r²SCAN run on gallium zinc oxide (amorphous, 5 Ga per 1 Zn), O atom (bonded to 3 Ga; 3.93 Å from the defect) at an O vacancy holding two H (charge +2; as one H on metal and a hydroxyl; the missing O was bonded to 2 Ga and 2 Zn; nearest metals Ga at 1.8 Å, Zn at 2.2 Å, Ga at 2.3 Å, Zn at 2.5 Å and Ga at 3.2 Å) (remark: not checked against measurements; a learned potential made the glass; without the cell's charged background, about 0.2 eV higher per unit of positive charge; with the core hole its sign may differ) finished: initial-state O 1s binding energy relative to the average for oxygen in the defect-free film = 0.14 eV, initial-state ΔBE(O 1s) vs. the same atom without the defect = 0.23 eV
rev-vdW-DF2 run on Si(001)-(2×1) slab with the remaining surface sites passivated by hydrogen, band of the antisymmetric Si-H stretch of SiH2 bonded to Ge and Si (one mode per cell) at the reacting site after the step Si2H6(g) → Si2H5* + H* (at the two atoms of one dimer (bare Si and bare Ge)), 2.4 nm² supercell (remark: not checked against measurements; the product may have lower forms) finished: IR intensity per cell with the field normal to the surface = 11 km/mol
PBE0-D3(BJ)/SMD//B3LYP-D4 run on Si-O bond breaking by the HF/H₃O⁺ pair in the water-solvated Si(CH₃)(OH)₂-OSiH₃ cluster model of a low-dielectric-constant organosilicate, 1 M pre-complexed etchant, +3 explicit H2O, associative route (remark: this method missed its lab check) finished: ΔG(separated reactants → reactant complex) at 25 °C = 21.5 kJ/mol, ΔG‡(TS1) relative to separated reactants (Si–F formation + 3 H transfers, 25 °C) = 65.0 kJ/mol, ΔG for forming the first intermediate, an adduct, from the separate reactants at 25 °C = 29.4 kJ/mol, ΔG of TS2 vs. separated reactants (H transfer, 25 °C) = 53.5 kJ/mol, free energy of intermediate 2 (an adduct) with respect to the isolated reactants at 25 °C = 52.9 kJ/mol, Gibbs free energy of the product complex relative to the separated reactants at 25 °C = 5.6 kJ/mol
r²SCAN run on low-density non-crystalline InGaZnO₄ (mass density 5.24 g/cm³), O atom (of a hydroxyl; neighbours Zn at 2.03 Å (which has 5 O), In at 2.14 Å (3 O); H at 0.977 Å; 0.98 Å from the defect) at interstitial H (charge -1; as a hydroxyl; nearest metals Zn at 2.5 Å, Ga at 2.5 Å, In at 2.6 Å, In at 2.7 Å and Zn at 3.0 Å) (remark: such values missed their lab check; a learned potential made the glass; metals trap two of the electrons, and in HSE06 such forms are almost never as stable as charge +1; includes a lasting rearrangement of the glass) finished: ¹⁷O quadrupolar coupling constant C_Q = -6.08 MHz, EFG asymmetry parameter η = 0.26
RPBE//r2SCAN+rVV10 run on bare Ru(0001), reaction Ru(PhEt)(Et-chd) → Ru(PhEt)* + Et-chd* (Ru(PhEt)(Et-chd) = (1-ethyl-1,4-cyclohexadiene)(ethylbenzene)ruthenium), 1.01 nm² cell (remark: r2SCAN+rVV10 missed its lab check on barriers; a higher saddle may lie on the way; crowded by its periodic images; the adsorbed molecule has a nearly broken bond) finished: barrier height measured from the adsorbed state = 0.41 eV
RPBE//r2SCAN+rVV10 run on α-quartz SiO2(0001) with 9.7 geminal silanols per nm², etch step (*O)SiCl3 + HCl(g) + H2O(g) → *OH + H2O(g) + SiCl4(g) (HCl breaking the last Si-O back bond, with H2O as the proton's relay; once the site has reacted with 1 HCl), 1.44 nm² cell (remark: not checked against measurements) finished: reaction energy ΔEr (free reactants → free products) = -1.29 eV, E(adsorbed products) − E(separated reactants) = -0.32 eV, desorption energy E_des of both gas-phase products = -0.97 eV
r2SCAN+rVV10 run on noncentrosymmetric orthorhombic Pca2₁ polymorph of ZrO₂, biaxial strain +3% in the (111) film plane, domain-wall-free switching along the path that swaps polar and spacer layers (remark: not checked against measurements) finished: spontaneous polarisation along c, taken as half the switched charge = 42.5 μC/cm2, spontaneous polarization along the film normal = 23.9 μC/cm2
r²SCAN run on indium gallium oxide (amorphous, 1 In per 2 Ga), Ga atom (neighbours O at 1.81, 1.82 and 1.91 Å; nearest metal Ga at 3.18 Å; 1.68 Å from the defect) with the most spin in its sphere at an O vacancy (charge +1; the missing O was bonded to 2 In and 1 Ga; nearest metals Ga at 1.7 Å, In at 2.0 Å, In at 2.3 Å, Ga at 3.4 Å and Ga at 3.4 Å) (remark: not checked against measurements; a learned potential made the glass; this method's Ga and In couplings were 30 to 70% too small in two measured radicals; the isotropic part lacks core polarization; this form is never the stable one in HSE06) finished: ⁶⁹Ga isotropic hyperfine coupling constant = 1318 MHz, smallest-magnitude principal value of the ⁶⁹Ga hyperfine tensor = 1259 MHz, ⁶⁹Ga hyperfine tensor eigenvalue of second-largest magnitude = 1261 MHz, ⁶⁹Ga hyperfine coupling Azz (largest-magnitude principal value) = 1434 MHz
RPBE//rev-vdW-DF2 run on the reaction Al(N(CH3)2)2(acac)* → Al(N(CH3)2)2* + acac* on Al/Co-terminated CoAl(110), acac: acetylacetonate (remark: this method puts whole depositions too far uphill) finished: reaction energy relative to isolated adsorbed species, without coadsorbate interactions = 0.23 eV
ωB97M-V/C-PCM//B3LYP-D4 run on the aqueous oxidation of the Si-H bond of Si(SiH3)3-H (a cluster model of silicon) by HOCl, 3 further explicit waters, etchant at 1 mol/L, one-step oxidation (remark: this method missed its lab check; the change with temperature is unreliable; B3LYP-D4 and ωB97M-V disagree, so the saddle may be misplaced) finished: log10(k_Eyring/s⁻¹) per bond at 80 °C with 1 mol/L etchant = -11.1
harmonic transition-state theory on optB88-vdW//rev-vdW-DF2 run on elementary step SiHBr* → SiBr* + H* over the silicon-terminated (021) facet of C49-phase TiSi₂ (axis convention a < c < b) (remark: the same calculation in rev-vdW-DF2 missed its lab check on barriers) finished: log10 of the rate constant of the forward reaction in s⁻¹ at 200 °C = 10.0, log10 of the rate constant of the forward reaction in s⁻¹ at 300 °C = 10.5, log10 of the rate constant of the forward reaction in s⁻¹ at 400 °C = 10.9, lg(k_rev/s⁻¹) at 300 °C, site-normalised, unit coverages = 6.9
r²SCAN run on an N vacancy near the interface of Si3N4 on the polar faces of GaN, 1.4 Å into the amorphous Si3N4 from interface 2, the N face, (000-1), of GaN against Si3N4, at a site bonded to 3 Si (remark: one site in one model; shallow levels aren't counted) finished: charge state with minimum formation energy at the GaN VBM = 1 e, stable charge state at the CBM of GaN = -1 e